Calculated properties

Within PET-OMat-S (machine-learned potential), V2In (I4/mmm) (+3% [001] uniaxial strain, lateral dimensions fixed) is found to have a total energy per atom referenced to zero strain of 8.582 meV atom⁻¹ and a uniaxial stress (tension positive) of 5.561 GPa.
YScIn2N4 (P4/mmm) (biaxial ε∥ = +2.4%, (001) plane) was studied in PET-OMAD-S (machine-learned potential), where its total energy per atom referenced to zero strain equals 13.56 meV atom⁻¹ and its average in-plane stress (tensile positive) equals 6.752 GPa.
Ag2HgGeS3Te (Cm) (biaxial ε∥ = -1.5%, (001) plane) was studied in GGA-PBEsol, where its total energy per atom referenced to zero strain equals 1.598 meV atom⁻¹ and its average in-plane stress (tensile positive) equals -0.720 GPa.
Within PET-MAD-S 1.6 (machine-learned potential), Pd7In (I4/mmm) (+3% [100] uniaxial strain, lateral dimensions fixed) is found to have a total energy per atom referenced to zero strain of 8.023 meV atom⁻¹ and a uniaxial stress (tension positive) of 5.430 GPa.